First-principles data

compound & symmetry & method & result \\
\hline
orthorhombic Pr$_{2}$SiO$_{4}$Te & - & the study of doping limits (r2SCAN, against HSE06's band edges) & Fermi-level limit for hole doping, measured upward from the top of the valence band -0.08 eV \\
TiO2 & I4/mmm & the study of doping limits (r2SCAN, against HSE06's band edges) & Fermi-level limit for hole doping, measured upward from the top of the valence band 1.21 eV; CBM energy minus n-type Fermi-level pinning energy -1.00 eV \\
AgAuAl$_{2}$O$_{4}$ & R$\bar{3}$m & the study of doping limits (r2SCAN, against HSE06's band edges) & Fermi-level limit for hole doping, measured upward from the top of the valence band -1.96 eV; CBM energy minus n-type Fermi-level pinning energy 1.05 eV \\
NaNbSeS & P-6m2 & the study of doping limits (r2SCAN, against HSE06's band edges) & Fermi-level limit for hole doping, measured upward from the top of the valence band -1.48 eV; CBM energy minus n-type Fermi-level pinning energy 0.63 eV \\